{"compound": "La2Cu2O5", "space_group": "Pbam", "system": "B substituting for Cu, 1 in 8", "method": "r2SCAN meta-GGA", "unit-cell parameter a [angstrom]": 5.402, "length of lattice vector b [angstrom]": 10.61, "lattice constant c [angstrom]": 3.848, "average nearest-neighbor distance at the 4-coordinate dopant site [angstrom]": 1.499, "atomic volume change ΔΩ/Ω0 [%]": -0.818}
{"compound": "K2PdS2", "space_group": "#71", "method": "DD-RSH-CAM", "computed maximum bandgap in the neighbourhood of the Fermi energy [eV]": 2.971, "computed electronic gap between occupied and empty levels [eV]": 2.971}
{"compound": "ZrTi3N4", "space_group": "I4/mmm", "system": "(100) surface, 4.3 Å film", "method": "EV93", "vacuum work function [eV]": 2.20}
{"compound": "Sn2Ge3SSe4", "space_group": "#8", "system": "neutral Ge-site vacancy (VGe) (site 1 of 3), 30-atom supercell, referenced to the pure elements", "method": "TM", "remark": "doubtful: it includes the strain energy of another functional's geometry", "formation energy [eV]": 0.12}
{"compound": "Ti4FeZn", "space_group": "#123", "method": "DFT-LDA", "computed VBM–CBM gap [eV]": 0.00}
{"compound": "(100)-oriented Ti2TaNi2Al5 surface", "space_group": "#127", "system": "17.2-Å-thick slab", "method": "DFT-LDA", "remark": "doubtful: it includes the strain energy of another functional's geometry", "surface energy [J/m^2]": 1.96}
{"compound": "VMnIrNi", "space_group": "Pmmm", "system": "neutral Mn-on-Ir antisite, 32-atom cell", "method": "PBEsol+DMFT", "largest local d moment surviving at long times in the paramagnet [μB]": 2.545, "maximum instantaneous local moment of a d shell [μB]": 3.035}
{"compound": "CsRbO", "space_group": "#160", "method": "SevenNet-l3i5 (machine-learned potential)", "polycrystalline shear modulus in the Voigt-Reuss-Hill approximation [GPa]": 2.35, "Hill-averaged Young's modulus [GPa]": 6.14, "elastic stiffness constant C11 [GPa]": 19.67, "elastic stiffness constant C12 [GPa]": 7.59, "elastic stiffness constant C13 [GPa]": 1.14, "elastic stiffness constant C33 [GPa]": 4.01}
{"compound": "3R-copper gallium oxide", "system": "substitutional vanadium on the Ga site, 14.3% V-doped", "method": "r2SCAN meta-GGA", "total spin moment per cell [μB]": 2, "largest single-site spin moment (m_max) [μB]": 1.854, "median optical excitation energy [eV]": 5.193}
{"compound": "HgMnF6", "space_group": "#148", "system": "neutral H in an interstitial position (H(i)), 32 atoms per supercell", "method": "MS-PBEl", "total spin moment per cell [μB]": 13, "largest single-site spin moment (m_max) [μB]": 3.664}
{"compound": "ZrTi3Te8", "system": "substitutional As on the Te site (AsTe) (next to 3 Ti) in a sheet, 1 of 24 replaced", "method": "r2SCAN meta-GGA", "remark": "doubtful", "vacuum work function [eV]": 5.28}
{"compound": "In4P3Sb", "space_group": "#160", "method": "DFT (PBEsol)", "elastic stiffness constant C44 [GPa]": 23.50, "Poisson's ratio (Voigt–Reuss–Hill average)": 0.303, "empirical Vickers hardness estimate [GPa]": 3.979, "polycrystalline longitudinal sound velocity [km/s]": 4.286, "S-wave velocity of the polycrystalline material [km/s]": 2.277, "Debye temperature from elastic constants [K]": 250.9}